First-principles data

* Si: the Si(001) surface with 1 C, 1 Si, 1 Sn and 2 H added, structure cb857a: PBEsol energy relative to the initial configuration -0.39 eV
* HfO2: monoclinic HfO2 with 1 O and 2 Ta added, and 2 Hf removed, in charge state +1, structure 02d755: PBEsol energy relative to the initial configuration 0.05 eV